Simulation summary

Crystal  Case  Theory  Remark  Isotropic hf interaction constant a of ⁶⁹Ga [MHz]  Axial hyperfine coupling constant b of ⁶⁹Ga (with A∥ = a + 2b) [MHz]
GaN (gallium nitride)  (Ca(Ga)–Sc(Ga)) defect complex, charge 0, spin 1/2, about C1 symmetry, nucleus: Ga with 4 N at 1.92 to 1.96 Å, 1.96 Å from the atom with the most spin, the lower in isotropic coupling's size of 2 such  HSE06  the isotropic part lacks core polarization  -95.4  1.29